DFT results

At the r2SCAN+rVV10 level, a 6-atom Sn cluster on single-layer hexagonal BN (lowest-energy non-flat-lying structure) shows a smallest Sn-Sn separation within the cluster of 2.87 Å, a shortest distance to a surface N atom of 3.48 Å, a Bader net charge on the supported cluster (positive = electron-deficient) of 0.05 e, a net spin magnetization of the cluster by Hirshfeld partitioning of 0.0 μ_B and a cluster–support adhesion energy, E_adh (gas-phase cluster fixed in the adsorbed geometry as reference, positive for binding) of 0.57 eV.
According to r2SCAN+rVV10, Sn 4-atom cluster supported on TiN(111) with a complete F layer occupying the next layer of N sites (lowest-energy non-flat-lying structure) (remark: an idealized termination) has a smallest Sn-Sn separation within the cluster of 2.82 Å, a shortest distance to a surface F atom of 3.44 Å, a Bader net charge on the supported cluster (positive = electron-deficient) of 0.08 e, a net spin magnetization of the cluster by Hirshfeld partitioning of 0.0 μ_B and a cluster–support adhesion energy, E_adh (gas-phase cluster fixed in the adsorbed geometry as reference, positive for binding) of 0.36 eV.
At the r2SCAN+rVV10 level, a 5-atom Sn cluster on monolayer MoSe2 (lowest flat-lying form) shows a smallest Sn-Sn separation within the cluster of 2.87 Å, a shortest distance to a surface Se atom of 2.91 Å, a Bader net charge on the supported cluster (positive = electron-deficient) of 0.49 e, a net spin magnetization of the cluster by Hirshfeld partitioning of 0.0 μ_B and a cluster–support adhesion energy, E_adh (gas-phase cluster fixed in the adsorbed geometry as reference, positive for binding) of 1.27 eV.
At the r2SCAN+rVV10 level, a 5-atom Sn nanocluster on the (0001) face of 4H-SiC, with one hydrogen atom bound to each outermost silicon atom (most stable of the structures adsorbed flat) (remark: the flat form may be barely stable, or a saddle) shows a smallest Sn-Sn separation within the cluster of 2.83 Å, a shortest distance to a surface H atom of 2.80 Å, a Bader net charge on the supported cluster (positive = electron-deficient) of 0.08 e, a net spin magnetization of the cluster by Hirshfeld partitioning of 2.0 μ_B and a cluster–support adhesion energy, E_adh (gas-phase cluster fixed in the adsorbed geometry as reference, positive for binding) of 0.64 eV.